According to PET-MAD-S 1.6 (machine-learned potential), ordered Sn1.5Ge1.5C (R3m, no. 160) (remark: without LO-TO splitting) has a highest optical phonon frequency at Γ of 655 cm⁻¹.

At the DFT-HSE06 level, Zn2CdTe3 (Cmc21) (remark: without LO-TO splitting) shows a highest optical phonon frequency at Γ of 176 cm⁻¹.